First-principles data

[PBEsol on HSE06 geometries] MgO (magnesia), B_{Mg}-B_{Mg}, charge +1, spin 1/2, about C2 symmetry, nucleus: O with 1 B at 1.49 Å and 5 Mg at 2.10 to 2.38 Å, 1.49 Å from the atom with the most spin, mean of 2 alike (remark: this charge is never the stable one): ¹⁷O isotropic hyperfine coupling constant = -19.1 MHz, ¹⁷O anisotropic hfi parameter (A∥ − a)/2 = -9.38 MHz, e²qQ/h for ¹⁷O = -4.17 MHz, net spin within the atom's Voronoi cell = 0.056 electrons
[r2SCAN] an N vacancy near the interface of HfO2 on GaN(0001), 6.2 Å into the GaN from interface 2, the N face, (000-1), of GaN against HfO2, at a site bonded to 4 Ga (remark: one site in one model; one charge is only metastable; the same calculation in HSE06 missed its lab check): E_t − E_v (+2/+1), GaN = -0.01 eV, E_t − E_v (+1/0), GaN = 2.42 eV, E_t − E_v (0/-1), GaN = 2.51 eV
[r2SCAN] Ti at the (221)[1-10] Σ9 STGB of bcc W, replacing W, 1.11 solute atoms per nm²: nearest-neighbor Ti-W distance (shortest) = 2.74 angstrom, Ti solute Bader net charge = 1.35 e, segregation-induced normal expansion of the grain boundary, relative to the undecorated boundary = 0.00 angstrom
[PBEsol] Cl diffusion along the coincidence interface of Mo(110) with Si-terminated 3C-SiC(111), coincidence-site match of 6:5 surface cells, θ = 19.5°, SiC strain 2.3%, 0.2% (remark: the same calculation in r2SCAN missed its lab check; an idealized interface): segregation energy relative to the most stable site in bulk Mo (negative = favourable) = -2.11 eV
[PBE0-D3(BJ)//ωB97X-D3(BJ)] gas-phase ion-pair formation e⁻ + SnCl3(NMe2) → SnCl3⁻ + NMe2⁺ (rearranged) + e⁻ (remark: not checked against measurements): thermochemical threshold E_th(0 K) = 4.22 eV
[r²SCAN with HSE06 band edges] GaAl₃P₄ (P-43m), Wᵢ, atomically ordered alloy (remark: a lower state may be missing; a further charge may be stable): q_min (lowest stable charge state) = 0.00 e
[HSE06] α-aluminium oxide, Ruᵢ, charge 0, spin 1, about S6 symmetry, nucleus: Ru with 2 Al at 2.20 Å and 6 O at 2.22 Å, part of the defect and with the most spin (remark: not checked against measurements; the ground state is unsure): ¹⁰¹Ru NQCC (eQV_zz/h) = 136 MHz, electric field gradient asymmetry parameter = 0.00
[HSE06] substitutional C on an O site with added H near the amorphous Al₂O₃/amorphous In₃GaZn₂O₈ interface, depth in a-Al₂O₃ = 0.3 Å, relative to interface 1 (remark: one site in one model; this method missed its lab check): C-13 Fermi contact hyperfine constant A_iso of the most spin-polarized atom, charge state 0 = 47.7 MHz
[LAK on r²SCAN geometries] In-Zn-O in the amorphous phase (In:Zn at. ratio 2:1), O atom (neighbours In at 2.10 Å (which has 5 O), In at 2.13 Å (5 O), In at 2.20 Å (5 O); 2.62 Å from the defect) at an O vacancy holding one H (charge +1; as H on metal; the missing O was bonded to 4 In; nearest metals In at 2.1 Å, In at 2.2 Å, In at 2.4 Å, In at 2.8 Å and Zn at 3.7 Å) (remark: such values missed their lab check; a learned potential made the glass; the structure isn't a minimum in HSE06): ¹⁷O quadrupole coupling constant (C_Q) = 4.08 MHz, quadrupolar asymmetry parameter η_Q = 0.45
[HSE06-D3(BJ)//r²SCAN+rVV10] hydroxylated monoclinic HfO2(001), with 7.6 bridging OH per nm², reaction O-H* + O-Zr(NMe2)3* → (O)2Zr(NMe2)2* + HNMe2 (later ligand exchange; following O-H* + Zr(NMe2)4 → O-Zr(NMe2)3* + HNMe2; the grafted Zr is bonded to two O and one OH of the surface), 1.06 nm² cell (remark: r2SCAN+rVV10 missed its lab check on barriers): activation energy E_a = 0.47 eV, reverse barrier from the adsorbed products = 1.23 eV, overall barrier height including desorption, max(E_j − E_i) over all states i and later states j = 1.21 eV
[PBEsol on r²SCAN+rVV10 geometries] TiO₂ in the rutile structure with Sb on 1 of the Ti sites and N on 1 of the O sites in 16 formula units, lowest-total-energy arrangement found, relaxed lattice and positions, Fmm2, b ≥ a in ideal rutile axes (remark: not checked against measurements): average Born effective charge of Ti along the a axis = 6.08 e, average Born dynamical charge of Ti along b = 6.08 e, Born effective charge along c averaged over all Ti ions = 7.52 e, average Born effective charge of Sb along the a axis = 5.87 e, average Born dynamical charge of Sb along b = 5.87 e, Born effective charge along c averaged over all Sb ions = 5.91 e
[HSE06] Ge on Si's site near the interface of SiO2 on Si0.75Ge0.25(001) strained to Si, 1.6 Å into the amorphous SiO2 from interface 2, at a site bonded to 4 O, Fermi level at the VBM of Si0.75Ge0.25, against Ge and Si (remark: one site in one model; not checked against measurements): E_f (q = 0) = 3.73 eV
[r2SCAN] amorphous In-Ga-Zn-O (In:Ga:Zn = 3:2:1), Ga atom (bonded to 4 O; to 5 O without the defect; 2.97 Å from the defect) at interstitial H (charge -1; as a hydroxyl; nearest metals Ga at 2.3 Å, Zn at 2.6 Å, In at 2.7 Å, Ga at 2.7 Å and Ga at 3.0 Å) (remark: such values missed their lab check; a learned potential made the glass; it may ionize in a larger cell; metals trap two of the electrons, and in HSE06 such forms are almost never as stable as charge +1): C_Q(⁷¹Ga) = 20.2 MHz, quadrupolar asymmetry parameter η_Q = 0.75
[PBEsol ΔSCF on r²SCAN+rVV10 geometries] adsorbate-free Mo(110), C atom (in C6H18HfN3; bonded to 3 H and N; C-N 1.47 Å; one of 5 alike) of the adsorbed product of the step Hf(NMe2)4 → Hf(NMe2)3* + NMe2*, coverage = 0.89/nm2 (remark: not checked against measurements; the product may have lower forms): core-level C 1s binding-energy shift (relative to C bonded to 3 H and N in gaseous Hf(NMe2)4, a mean over 8 such atoms, after adding the adsorbate-free surface's work function) = -0.63 eV
[r²SCAN+rVV10] Si(110) surface with all other sites capped by H, band of the bend of GeH bonded to Ge and two Si (2 modes per cell) at the reacting site before the step Br* + H* → HBr(g) (at two bonded surface atoms (Ge-Br and Ge-H)), 1.3 nm² per periodic cell (remark: not checked against measurements): integrated IR absorption intensity per cell, polarised along the surface normal = 1.1 km/mol
[r2SCAN] amorphous In-Ga oxide (In:Ga = 1:2), 13 non-hydroxyl O atoms (those within 4 Å of the defect) at interstitial H (charge -1; as a hydroxyl; nearest metals Ga at 2.4 Å, Ga at 2.6 Å, In at 2.7 Å, Ga at 2.9 Å and In at 2.9 Å) (remark: not checked against measurements; a learned potential made the glass; metals trap two of the electrons, and in HSE06 such forms are almost never as stable as charge +1; includes a lasting rearrangement of the glass; without the cell's charged background, about 0.2 eV higher per unit of positive charge): initial-state contribution to the mean oxygen 1s binding-energy shift from the same atoms in the absence of the defect = 0.05 eV
[detailed balance with unit sticking on rev-vdW-DF2] SiI3N(C(CH3)(NCH(CH3)2))(CH(CH3)2) adsorbed on Ni/Si-terminated NiSi(010) (axes b < a < c) (remark: this method missed its lab check on binding energies; the surface itself rearranges; a lower, chelated state may have been missed): log10 k_des(200 °C) in s⁻¹ = 9.1, log10 k_des(300 °C) in s⁻¹ = 10.7, log10 k_des(400 °C) in s⁻¹ = 11.8
[G0W0@ωB97X-D3(BJ)//ωB97X-D3(BJ)] gaseous InFCl, name: chlorofluoroindium (remark: not checked against measurements): binding energy of occupied level 13 counted down from the HOMO, degenerate levels counted once = 34.6 eV
[r2SCAN] amorphous In-Ga-Zn oxide (In:Ga:Zn = 1:4:1), In atom (bonded to 6 O; 2.67 Å from the defect) at interstitial H (charge +1; as a hydroxyl; nearest metals Ga at 2.3 Å, Ga at 2.6 Å, In at 2.7 Å, Zn at 3.0 Å and Ga at 3.2 Å) (remark: not checked against measurements; a learned potential made the glass; without the cell's charged background, about 0.2 eV higher per unit of positive charge; with the core hole its sign may differ): In 1s binding energy shift in the initial-state approximation, relative to the In mean in the pristine film = 0.11 eV, change in the atom's initial-state In 1s binding energy on introducing the defect = 0.31 eV
[RPBE on r²SCAN+rVV10 geometries] short-circuited TiN(111)/Hf₀.₅Zr₀.₅O₂(001)/TiN(111) capacitor with a polar Pca2_1 film and N-terminated electrodes, 8 cation planes thick, ordered alloy, rock-salt TiN strained to fit the film, abrupt single-domain model, polarization counted from cubic fluorite, with 1 O removed for each outermost cation at its top interface, polarized toward the top interface (remark: not checked against measurements; an electrode reconstructed; an electrode reconstructed in the reference capacitor; includes any change in the interface's reconstruction): uncorrected oxygen removal energy at the stoichiometric interface with respect to O₂ at 0 K = 2.05 eV per O removed
[detailed balance with unit sticking on r²SCAN+rVV10//rev-vdW-DF2] Mo(N(CH₃)₂)4 surface species on the Si-terminated (110) face of Mo₅Si₃ (remark: the same calculation in rev-vdW-DF2 missed its lab check on binding energies; some starts fell apart, so it may be short-lived): log10 k_des(200 °C) in s⁻¹ = -6.1, log10 k_des(300 °C) in s⁻¹ = -1.3, log10 k_des(400 °C) in s⁻¹ = 2.0
[HSE06] complex of one nitrogen vacancy and 2 fluorine atoms near the interface of Al₂O₃ on GaN(0001), in the GaN, 0.9 Å away from interface 2 with Al₂O₃, nitrogen face (000-1) (remark: one site in one model; its depth differs with its charge): integrated spin density in charge state +1 = 0.00 μ_B
[optB88-vdW//rev-vdW-DF2] the reaction MoF6* + SiCl3* → MoF5* + SiCl3F* on Si-terminated hexagonal MoSi2(10-11) (remark: this method puts whole depositions too far uphill; the surface itself rearranges): ΔE_rxn (species adsorbed separately) = -0.56 eV
[binary-encounter-Bethe (BEB) theory on G0W0 levels//ωB97X-D3(BJ)] gaseous Se(SiH3), name: (silyl)selenium (remark: not checked against measurements): total ionization cross section at an incident electron energy of 10 eV = 0.115 Å², total ionization cross section at an incident electron energy of 12 eV = 0.711 Å², total ionization cross section at an incident electron energy of 15 eV = 2.24 Å², total ionization cross section at an incident electron energy of 20 eV = 4.62 Å², total ionization cross section at an incident electron energy of 30 eV = 7.54 Å², total ionization cross section at an incident electron energy of 50 eV = 9.15 Å²